Simulation summary

vdW-DF run on TlHg (Pm-3m) finished: energy of formation = -0.1 eV per atom
r²SCAN run on In8Y2LaCa (R3m) finished: energy of formation = -0.5 eV per atom